Simulation summary

1. initially adsorbate-free Si(111)-(2×2) with adatoms and rest atoms, bearing 5.9 adsorbed HBr per nm², 1.53 nm² cell: r2SCAN+rVV10 (remark: a rebuilt layer, which a real surface needn't reach) number of back bonds broken in the simulation cell 9
2. W in fcc Rh (at the Σ3 (112)[11̄0] STGB), substituting for Rh, 2.83 solute atoms per nm²: LAK + Landauer transport (remark: the same calculation in r2SCAN missed its lab check on pure metals' clean boundaries; the solute hardly binds there; the solute's site lies off the boundary plane; may not be converged) solute contribution to the specific grain boundary resistance 0.087 fΩ m², resistance-area product 0.434 fΩ m², electron reflection coefficient R (mean) 50.3 %, specific Landauer conductance (per unit area) 1.158 ×10¹⁵ S/m²
3. bare Ni(111), ordered monolayer of the phosphonic acid C12H24F3O3P (R-PO(OH)2 → RPO3H* + ½ H2, R = 12,12,12-trifluorododecyl), 4.81 molecules per nm², 1 per cell: BEEF-vdW on rev-vdW-DF2 geometries (remark: not checked against measurements) grafting energy per molecule from the vapour onto the ungrafted surface (favourable when negative) -1.78 eV, substrate workfunction (WF) before SAM deposition 5.28 eV
4. bare Ag(111), ordered monolayer of the amine C10H6F17N (R-NH2 → RNH2*, R = 1H,1H,2H,2H-perfluorodecyl), 2.32 molecules per nm², 1 per cell: r2SCAN+rVV10 on rev-vdW-DF2 geometries (remark: this kind of calculation missed its lab check; such changes were mostly too negative) coating-induced work function change -0.93 eV
5. N diffusion along the coincidence interface of Ru(0001) with TiN(001), matched at 16:11 surface cells, rotated by 4.3°, TiN strained by 3.1% and -0.2%: DFT (PBEsol) (remark: the same calculation in r2SCAN missed its lab check; an idealized interface) energy change on segregation from the lowest-energy site in bulk Ru (negative if energetically favourable) -1.11 eV
6. amorphous GeSe2, one NH3 molecule, at one cell's bottleneck, centred 2 Å from the nearest atom of the undisturbed glass, closest contact H to Se 2.40 Å, at the transition state: r2SCAN+rVV10 (remark: a learned potential made the glass; a lower path may be missing; the top is approximate, as no saddle converged) 7th highest harmonic eigenfrequency of the guest with the glass immobilised 520 cm-1, 8th highest harmonic eigenfrequency of the guest with the glass immobilised 480 cm-1, 9th highest harmonic eigenfrequency of the guest with the glass immobilised 260 cm-1, 10th highest harmonic eigenfrequency of the guest with the glass immobilised 250 cm-1, 11th highest harmonic eigenfrequency of the guest with the glass immobilised 170 cm-1
7. La atom dissolved interstitially in amorphous Nb₂O₅, charge +3, mean over cells: PBEsol on r2SCAN geometries (remark: not checked against measurements; a learned potential made the glass; a lower path may be missing; the glass settles at the lowest site, which raises the barrier) barrier for 10 Å migration out of its deepest site 2.70 eV
8. Al diffusion along the coincidence interface of Cu(111) with W(110), matched at 10:8 surface cells, rotated by 5.3°, W strained by -0.3% and -2.3%: DFT (PBEsol) (remark: the same calculation in r2SCAN missed its lab check; an idealized interface) energy change on segregation from the lowest-energy site in bulk Cu (negative if energetically favourable) -0.13 eV
9. monoclinic zirconia (space group P2₁/c), osmium substituting for zirconium (Os_Zr), charge -3, spin 1/2, about C1 symmetry, nucleus: Zr with 7 O at 2.05 to 2.36 Å, 3.65 Å from the atom with the most spin: HSE06 hybrid DFT (remark: this charge is never the stable one) ∫(ρ↑ − ρ↓) dV over the atom's Voronoi cell 0.005 electrons, l = 0 projected spin population in the atom's PAW sphere 0.001 electrons, d-orbital spin population in the atom's PAW sphere 0.004 electrons
10. single W adatom on Ru-substituted Al(111) (Ru in 1/4 of the top layer): r2SCAN+rVV10 (remark: the adatom is metastable, as it's lower once it enters or rearranges the surface; the adatom is partly embedded, or the surface buckles under it; probably depends on the cell's size; functionals disagree on its spin; the added element's arrangement is assumed) ΔE_ex (exchange with a surface atom) -2.392 eV
11. amorphous SiO2 on amorphous InGaZnO4, O atom (bonded to 2 Zn at 1.98 to 2.00 Å and 2 In at 2.19 Å; 2.7 Å from the defect's centre; 6.4 Å into the amorphous InGaZnO4 from the interface) at interstitial O (charge -2; 4.4 Å into the amorphous InGaZnO4 from the interface) in a stack: PBEsol ΔSCF on HSE06 geometries (remark: atoms' shifts narrowly missed their lab check; one small model of the interface; atoms move off their sites; not converged with the cell's size) O 1s BE shift vs. the same atom without the defect -0.46 eV, initial-state component of the O 1s CLS vs. the same atom in the defect-free cell -0.49 eV
12. hydroxylated monoclinic HfO₂(1̄11), with 2.3 terminal OH and 2.3 bridging OH per nm², reaction O-H* + AsCl3 → O-AsCl2* + HCl (first ligand exchange), 1.31 nm² cell: r2SCAN+rVV10 (remark: not checked against measurements; includes a rearrangement of the surface; the reference surface relaxed to a lower form; the surface rearranged as it relaxed) energy change on reactant adsorption (adsorbed minus separated) -1.38 eV
13. aqueous conversion of [Y(C2H5O7P2)(H2O)6] (square antiprismatic, singlet, ligand bound by 2 phosphoryl O, protonated at alcohol O and phosphoryl O) to [Y(C2H5O7P2)(H2O)5] (dodecahedral, singlet, ligand bound by 3 phosphoryl O, protonated at alcohol O and phosphoryl O), balanced by liquid water; ligand, in any protonation state: 1-hydroxyethane-1,1-diphosphonate: ωB97M-V/SMD//B3LYP-D4 with 12 explicit outer waters and a learned potential's vibrations (remark: not checked against measurements; unsure by about 10 kJ/mol) standard Gibbs energy change at 25 °C 9.0 kJ mol⁻¹
14. Cl at the coincidence interface of Cu(111) with two sheets of 2H-MoS2, one solute atom per 1.04 nm², matched at 19:12 surface cells, rotated by 6.6°, MoS2 strained by -0.2% and -0.2%: RPBE+D4 (remark: the same calculation in r2SCAN missed its lab check; an idealized interface, with no sites tried inside the MoS2) solute-induced change in the work of separation per solute atom in the Rice-Wang model, solute on the Cu side after fracture (negative = embrittling) -2.52 eV
15. amorphous indium gallium zinc oxide with an atomic ratio of In:Ga:Zn = 3:1:1, O atom (bonded to 3 In and 1 Zn; 2.83 Å from the defect) at interstitial H (charge -1; as a hydroxyl; nearest metals In at 2.3 Å, Zn at 2.3 Å, Zn at 2.6 Å, In at 2.7 Å and In at 2.8 Å): LAK on r2SCAN geometries (remark: such values missed their lab check; a learned potential made the glass; it may ionize in a larger cell; metals trap two of the electrons, and in HSE06 such forms are almost never as stable as charge +1) NQCC C_Q for ¹⁷O 2.36 MHz
16. gas-phase reaction GeH(OCH₃)₃ + CH₃OH → Ge(OCH₃)₄ + H₂: PW6B95-D3(BJ)//ωB97X-D3(BJ) (remark: the same calculation in ωB97M-V missed its lab check on activation energies) ΔH‡(298 K) relative to separated reactants on the singlet surface 133.5 kJ mol⁻¹
17. one additional Ar atom incorporated in an amorphous Ta₂N matrix, mean over cells, most stable site half filled in equilibrium with ideal Ar gas: PBEsol on rescaled r2SCAN geometries (remark: not checked against measurements; the glass itself settled at a site, which makes this unsure; a most stable site has a host atom moved to another place, and a lower one may have been missed; a site's energy may be too low, if the glass itself settled; a learned potential made the glass) common logarithm of the gas pressure p (bar) at 25 °C 65.0, common logarithm of the gas pressure p (bar) at 100 °C 53.3, common logarithm of the gas pressure p (bar) at 400 °C 32.4
18. unfunctionalized TiN(100), ordered monolayer of the phosphonic acid C11H23O3P (R-PO(OH)2 → RPO3H* + ½ H2, R = undec-10-enyl), 3.2 molecules per nm², 2 per cell: rev-vdW-DF2 (remark: this kind of calculation missed its lab check; such tilts were far too large) avg. tail tilt vs. surface normal 55 °
19. gaseous CoCp(C2Me2)(CO), name: (2-butyne)(carbonyl)(cyclopentadienyl)cobalt: r2SCAN-D4//ωB97X-D3(BJ) (remark: not checked against measurements) VDE (rearranged anion) 1.60 eV
20. substitutional W at the Al site of the Σ5 (210)[001] symmetric tilt grain boundary in CsCl-type NiAl, one solute atom per 0.73 nm²: DFT (PBEsol) (remark: not checked against measurements) Rice-Wang change in work of separation per solute atom, solute at its most stable site on either fracture surface (negative if embrittling) 0.44 eV
21. gallium arsenide (space group F4̄3m), Be_Ga at the Ga core of the perfect 60° dislocation, Burgers vector 1/2⟨110⟩, line along ⟨110⟩, glide plane (111), core structure: glide set, with a 5/7 ring and a single period, one defect per 16.0 Å of line: HSE06 on r2SCAN geometries (remark: the same calculation in r2SCAN missed its lab check in Si; includes the potential of a charged line, which depends on the cell) binding energy to the dislocation (positive = attractive) at a Fermi level 0.17 eV above the VBM 0.30 eV, binding energy to the dislocation (positive = attractive) at a Fermi level 1.08 eV above the VBM 0.30 eV
22. wurtzite AlN with 16.7% Mg and 16.7% Zr on the cation sublattice, (0001) film at -3% biaxial strain, one quasi-random Al32Mg8Zr8N48 cell, uniform polarization reversal through the layered hexagonal structure: r2SCAN meta-GGA (remark: the same calculation in r2SCAN+rVV10 missed its lab check; real films switch at far lower fields) E_c,int from the path's maximum slope, forward direction 38.0 MV/cm, backward intrinsic coercive field (maximum-slope estimate from the switching path) 37.4 MV/cm
23. Al-doped Zn₂SnO₄ (P₄₁₂₂), 12.5% Al_Zn, 3.1×10²¹ cm⁻³, periodic array of neutral dopants, site beside 6 O, at the undoped r2SCAN lattice, no spin-orbit coupling: TASK on r2SCAN geometries (remark: not checked against measurements; the valence band edge is ill-defined) shift of the lowest VBM sublevel (doped − undoped) -1.683 eV, spectral weight of the lowest sublevel of the split valence band edge 8 %, doping-induced shift of the second-lowest VBM-derived level -0.111 eV, spectral weight carried by the second-lowest component of the split valence band maximum 47 %, doping-induced energy shift of the 3rd-lowest sublevel of the split valence band edge 0.071 eV, spectral weight of the third-lowest split valence-band-edge level 26 %
24. interstitial H near the interface of h-BN on monolayer WSe₂, 0.5 Å into the monolayer WSe2 from interface 2, bonded to 1 N at charge +1, bonded to 1 B at charge -1, Fermi level at the VBM of monolayer WSe2, against H2 molecules: HSE06+D3(BJ) (remark: one site in one model; includes a wider rearrangement of the stack; not checked against measurements) E^f (q = 0) 1.97 eV
25. N_O near the a-Al₂O₃/a-In₃GaZn₂O₈ interface, 5.3 Å into the amorphous Al2O3 from interface 1, at a site bonded to 4 Al: HSE06 hybrid DFT (remark: one site in one model) net spin moment, q = +1 0.00 μ_B, minimum bond length at the N atom (N–O bond), charge state +1 1.537 angstrom, partial charge of the nitrogen atom from intrinsic atomic orbitals, charge state +1 -0.64 e
26. interstitial hydrogen near the interface between HfSiO₄ and Si(001), 0.6 Å into the Si from interface 1, the upper (001) face of Si against HfSiO4, bonded to 1 O at charge +1, bonded to 2 Hf at charge -1: HSE06 hybrid DFT (remark: one site in one model; shallow levels aren't counted; its depth differs with its charge) stable charge state throughout the Si band gap 1 e
27. Ge-substituted GaP (F-43m, P-site dopant fraction 6.25%, dopant concentration 1.5×10²¹ cm⁻³), periodic array of neutral dopants, at the undoped r2SCAN lattice, no spin-orbit coupling: HSE06 on r2SCAN geometries (remark: not checked against measurements) valence band maximum relative to the Fermi level in the undoped crystal with the same hole density and a uniform neutralising background 0.346 eV
28. aqueous cleavage of the Si-H bond of SiH2(NH2)-H (a cluster model of hydrogen-rich nitride or polysilazane) by water, 3 further explicit waters, in pure water, associative path: r2SCAN-D4/SMD//B3LYP-D4 (remark: this method missed its lab check; probably overstates the barrier, as another protonated group would leave first) activation free energy at 25 °C (largest rise from the reactants or any earlier minimum) 78.5 kJ mol⁻¹, log10(k_Eyring/s⁻¹) per bond at 25 °C in pure water -1.0
29. Ru(101̄0) surface carrying 8.7 adsorbed hydrogen atoms per nm², with no termination before adsorption, 0.92 nm² cell: r2SCAN+rVV10 (remark: its electronic state is in doubt; r2SCAN+rVV10's magnetism here may be an artefact) number of back bonds broken in the simulation cell 0
30. amorphous indium gallium zinc oxide with an atomic ratio of In:Ga:Zn = 2:1:3, O atom (neighbours Ga at 1.90 Å (which has 4 O), Zn at 2.04 Å (4 O), Zn at 2.19 Å (4 O), In at 2.21 Å (5 O); 2.19 Å from the defect) at an O vacancy (charge 0; the missing O was bonded to 3 In and 1 Zn; nearest metals In at 2.2 Å, In at 2.3 Å, Zn at 2.4 Å, Zn at 3.2 Å and Zn at 3.2 Å): LAK on r2SCAN geometries (remark: such values missed their lab check; a learned potential made the glass; it may ionize in a larger cell; includes a lasting rearrangement of the glass) NQCC C_Q for ¹⁷O -2.31 MHz, electric-field-gradient (EFG) asymmetry η 0.73
31. 2H-tungsten disulfide, vacancy–nitrogen defect pair (V_S–N_S), 2H polytype, at the measured lattice, charge -1, C1 symmetry, local vibrational mode: the 3rd highest of 4: DFT (PBEsol) harmonic vibrational wavenumber 546 cm-1
32. anatase (titanium dioxide), fluorine–aluminum defect pair (F_O–Al_Ti), charge +1, spin 1/2, about C1 symmetry, nucleus: Ti with 6 O at 1.84 to 2.07 Å, 2.07 Å from the atom with the most spin: DD-PBE0 on HSE06 geometries (remark: a lower, rearranged state exists) isotropic HFCC of titanium-47 3.05 MHz, A_dip(⁴⁷Ti) (A∥ = A_iso + 2A_dip) -0.21 MHz, quadrupole coupling constant eQV_zz/h for titanium-47 18.3 MHz, ∫(ρ↑ − ρ↓) dV over the atom's Voronoi cell -0.024 electrons